{"compound": "AlVO4", "space_group": "R-3", "method": "r²SCAN+rVV10", "magnetic moment per atom [μB/atom]": 0.0}
{"compound": "Tc6RuPt", "space_group": "P-6m2", "method": "r²SCAN", "magnetic moment per atom [μB/atom]": 0.0}
{"compound": "NaBi3", "space_group": "Cmmm", "method": "r²SCAN+rVV10", "magnetic moment per atom [μB/atom]": 0.0}
{"compound": "HgB2S2", "space_group": "P-3m1", "method": "r²SCAN+rVV10", "magnetic moment per atom [μB/atom]": 0.0}